Calculated properties

DFT-r2SCAN predicts that Cu3F12K3Mn (P-1, #2) has a current spin polarization P (maximized over direction) of 0.0 %, a maximum altermagnetic splitting ΔE_max of 0.00 eV, an average altermagnetic (AM) splitting of opposite-spin bands of 0.000 eV and an energy of the lowest non-altermagnetic order relative to the lowest altermagnetic order of 0.0 meV per magnetic atom. r²SCAN+D3 gives bismuth selenochloride (Pnma, #62) a computed bandgap energy of 2.0 eV. r²SCAN+rVV10 predicts that AlF5Pd (Imma, #74) (no spin) has a rigidity modulus of 19.2 GPa and a modulus of elasticity in tension of 50.1 GPa. r²SCAN+rVV10 gives Ag2SnTe2 (R-3m) a density of 7.08 g/cm3, an E_hull (compound itself excluded from the hull) of 58 meV/atom and a cohesive energy of 3.07 eV/atom.